Computed values

## amorphous In-Zn mixed oxide with a molar In-to-Zn ratio of 1:1, O atom (bonded to 4 In at 2.12 to 2.22 Å), defect-free quenched configuration #6
r2SCAN with semicore states results
remark: such values missed their lab check; a learned potential made the glass
electric quadrupole coupling constant C_Q of the O-17 nucleus: -1.87 MHz

## Pb-substituted InGaZnO₄ (R3m, 25% of the Zn sublattice, 3.1×10²¹ cm⁻³), Ga and Zn on separate crystal planes, periodically arranged neutral dopants, cell fixed to the undoped r2SCAN one, site point group m, spin-orbit interaction omitted
HSE06 on r2SCAN geometries results
remark: not checked against measurements; the host is distorted throughout the cell; the conduction band edge is ill-defined
E(lowest split CBM level, doped) − E_CBM(undoped): -1.991 eV
spectral weight of the lowest CBM-derived level: 46 %
E(2nd-lowest split CBM level, doped) − E_CBM(undoped): 0.954 eV
unfolding weight of the second CBM sublevel in order of increasing energy: 52 %

## vacant O site with NH introduced, near the interface of amorphous Al₂O₃ on amorphous InGaZnO₄, a-InGaZnO₄ side of interface 1, d = 1.5 Å
DFT (r2SCAN) results
remark: one site in one model; the glass itself may hold the carrier; the passivant doesn't stay bonded at the defect; includes a wider rearrangement of the stack; an unsure charge correction; the same calculation in HSE06 missed its lab check
thermodynamic transition level ε(+6/+5) relative to the valence band maximum of amorphous InGaZnO₄: 0.65 eV
thermodynamic transition level ε(+5/+2) relative to the valence band maximum of amorphous InGaZnO₄: 0.81 eV

## atomic F on a single PtS₂ sheet (1T polytype, isolated adatom)
rev-vdW-DF2 results
remark: the same calculation in r2SCAN+rVV10 missed its lab check on barriers
adatom migration barrier for hopping in the most favourable direction: 0.504 eV